LAK on r2SCAN geometries predicts that a Zn atom (bonded to 4 O; 3.05 Å from the defect) at interstitial H (charge -1; as H on metal; nearest metals Zn at 1.7 Å, Zn at 1.9 Å, In at 2.3 Å, Ga at 2.4 Å and Zn at 3.1 Å) in amorphous In-Ga-Zn oxide (In:Ga:Zn = 5:1:3) (remark: such values missed their lab check; a learned potential made the glass; usually not the lowest form at this charge) has a zinc-67 quadrupolar coupling C_Q of -20.9 MHz. LAK on r2SCAN geometries predicts that a Zn atom (with a share of the trapped electrons; neighbours O at 1.95, 1.98 and 2.06 Å; nearest metal In at 2.75 Å; 2.77 Å from the defect) at interstitial H (charge -1; as a hydroxyl; nearest metals Zn at 2.4 Å, Zn at 2.5 Å, Zn at 2.8 Å, Zn at 2.8 Å and Zn at 2.8 Å) in amorphous In-Zn-O with In:Zn = 1:1 (remark: such values missed their lab check; a learned potential made the glass; it may ionize in a larger cell; metals trap two of the electrons, and in HSE06 such forms are almost never as stable as charge +1) has a zinc-67 quadrupolar coupling C_Q of 29.4 MHz and an asymmetry parameter η of the electric field gradient tensor of 0.14. HSE06 on r2SCAN geometries predicts that a Zn atom (bonded to 4 O; 3.77 Å from the defect) at an O vacancy holding one H (charge +1; as H on metal; the missing O was bonded to 2 In and 1 Ga; nearest metals Ga at 1.8 Å, In at 2.5 Å, In at 2.5 Å, Zn at 3.2 Å and In at 3.6 Å) in a-In–Ga–Zn–O with cation ratio In:Ga:Zn = 5:1:6 (remark: such values missed their lab check; a learned potential made the glass) has a zinc-67 quadrupolar coupling C_Q of -22.1 MHz. LAK on r2SCAN geometries gives a Zn atom (bonded to 4 O; 3.78 Å from the defect) at an O vacancy holding two H (charge 0; as two H on metals; the missing O was bonded to 1 In and 3 Zn; nearest metals Zn at 1.9 Å, Zn at 2.0 Å, In at 2.1 Å, Zn at 2.7 Å and Zn at 2.9 Å) in amorphous In-Zn-O with In:Zn = 1:2 (remark: such values missed their lab check; a learned potential made the glass) a zinc-67 quadrupolar coupling C_Q of 22.1 MHz. r2SCAN predicts that a Zn atom (bonded to 4 O; 3.86 Å from the defect) at an O vacancy holding two H (charge 0; as two H on metals; the missing O was bonded to 3 In and 1 Zn; nearest metals In at 2.0 Å, In at 2.1 Å, Zn at 2.5 Å, In at 2.6 Å and Zn at 3.2 Å) in a-In–Ga–Zn–O with cation ratio In:Ga:Zn = 2:1:3 (remark: such values missed their lab check; a learned potential made the glass) has a zinc-67 quadrupolar coupling C_Q of 23.1 MHz and an asymmetry parameter η of the electric field gradient tensor of 0.32. LAK on r2SCAN geometries gives a Zn atom (bonded to 4 O; 3.40 Å from the defect) at an O vacancy (charge 0; the missing O was bonded to 2 In and 1 Ga; nearest metals In at 1.5 Å, In at 2.0 Å, Ga at 2.1 Å, Ga at 3.2 Å and Zn at 3.4 Å) in a-In–Ga–Zn–O with cation ratio In:Ga:Zn = 2:1:2 (remark: such values missed their lab check; a learned potential made the glass) a zinc-67 quadrupolar coupling C_Q of 9.4 MHz. LAK on r2SCAN geometries gives a Zn atom (bonded to 4 O; 2.65 Å from the defect) at an O vacancy (charge +2; the missing O was bonded to 5 Zn; nearest metals Zn at 2.3 Å, Zn at 2.3 Å, Zn at 2.4 Å, Zn at 2.6 Å and Zn at 2.7 Å) in amorphous Ga-Zn oxide (Ga:Zn = 1:5) (remark: such values missed their lab check; a learned potential made the glass; includes a lasting rearrangement of the glass) a zinc-67 quadrupolar coupling C_Q of 26.7 MHz. HSE06 on r2SCAN geometries gives a Zn atom (bonded to 5 O at 2.02 to 2.21 Å) in a-In–Ga–Zn–O with cation ratio In:Ga:Zn = 3:2:1 (defect-free, melt-quenched sample 5) (remark: such values missed their lab check; a learned potential made the glass) a zinc-67 quadrupolar coupling C_Q of 20.2 MHz.